DFT results

PW91 predicts that a nanosheet of CuC2N2Se2 has a WF of 5.22 eV.

GGA-PBEsol gives Ge3ZrSn2O9 (space group Cmmm) (remark: doubtful) a direction-averaged hole mass mh (harmonic mean) of 0.630 m₀.